Zr4IrBi2 (#140) / r2SCAN / wavelength (dip in reflectance): 440 nm / reflectance (dip in reflectance): 40 %
C15 YFe2 (Fd-3m) / r2SCAN / wavelength (dip in reflectance): 440 nm / reflectance (dip in reflectance): 48 %
ordered Sc3PTe1.5S0.5 (#12) / r2SCAN / wavelength (dip in reflectance): 470 nm / reflectance (dip in reflectance): 28 %
Sr2BiF2 (#139) / r2SCAN / wavelength (dip in reflectance): 440 nm / reflectance (dip in reflectance): 7 %